DFT results

Crystal; Case; Method; Remark; Mean length of the stretching bonds [Å]
amorphous SiO2 with a surface OH density of 4.1 nm⁻²; "band of the C-C stretch of CH bonded to two C and Ru (mixed with the bend of CH bonded to two C and Ru; 3 modes per cell) at the reacting site before the step O-H* + O-Ru(EtCp)* → (O)2Ru* + EtCpH (earlier: Ru(EtCp)(dmpd) binds at O-H and loses dmpd as Hdmpd; dmpd = 2,4-dimethylpentadienyl), A_cell = 1.5 nm²"; rev-vdW-DF2; one small patch, and a learned potential made the glass; 1.440